Calculated properties

| crystal | case | method | remark | C_Q(¹⁷O) [MHz] | quadrupolar asymmetry parameter ηQ |
|---|---|---|---|---|---|
| amorphous phase of InGaZnO4 (3 K/ps quench) | O atom (bonded to 1 In and 2 Ga; 2.28 Å from the defect) at an O vacancy (charge 0; the missing O was bonded to 2 In, 1 Ga and 1 Zn; nearest metals Ga at 1.5 Å, Zn at 1.8 Å, In at 2.0 Å, In at 2.5 Å and Zn at 3.3 Å) | DFT (r2SCAN) | such values missed their lab check; a learned potential made the glass | 4.76 | 0.61 |